Calculated properties

CuBiF4 [Cmmm, #65] by r2SCAN meta-GGA -> ΔEf -1.9 eV atom⁻¹
HfZr3O8 [Amm2] by r2SCAN meta-GGA -> ΔEf -3.8 eV atom⁻¹
ordered GeS0.5Se0.5 [R-3m, #166] by PET-OMat-S (machine-learned potential) -> ΔEf -0.2 eV atom⁻¹
W7Co [Im-3m, #229] by LAK (remark: doubtful) -> ΔEf 0.1 eV atom⁻¹
Fe2Pt3 [I4/mmm, #139] by MACE-MPA-0 (machine-learned potential) -> ΔEf -0.2 eV atom⁻¹
hexagonal lanthanum(III) chloride [P63/m, #176] by MACE-MPA-0 (machine-learned potential) -> ΔEf -2.6 eV atom⁻¹; vs observed: formation enthalpy -253.1 kcal/mol (298 K)
In3P2Sb [P3m1, #156] by DFT (PBE) -> ΔEf -0.1 eV atom⁻¹
Al2GaP3 [Imm2, #44] by PBE+D3(BJ) (remark: doubtful: it includes the strain energy of another functional's geometry) -> ΔEf -0.5 eV atom⁻¹
LaFeAl2O6 [Fm-3m] by AM05 (remark: not the ground state; doubtful: it includes the strain energy of another functional's geometry) -> ΔEf -2.4 eV atom⁻¹
YScAlN3 [Cmmm, #65] by DFT (PBEsol) -> ΔEf -1.6 eV atom⁻¹
ZrSnS4 [P2/m, #10] by vdW-DF -> ΔEf -1.1 eV atom⁻¹
ordered InSb0.75P0.25 [P-43m, #215] by DFT-LDA (remark: doubtful: it includes the strain energy of another functional's geometry) -> ΔEf -0.1 eV atom⁻¹